Computed values

[PBEsol ΔSCF on r²SCAN+rVV10 geometries] (111)-oriented bixbyite In2O3 with a bare surface, surface In atom (bonded to 6 O; 1.0 Å below the adsorbate-free surface's top heavy atom) beside reacted WF6 (split into F5W (on In and O) and F (on In)), at a coverage of 0.56/nm² (remark: its lab check passed, but had no case like this; its calibration, in a metal, may not carry over; other products may be lower): In 3d5/2 BE (vs. E_vac of the adsorbate-free surface, one-point calibration to experiment) = 449.38 eV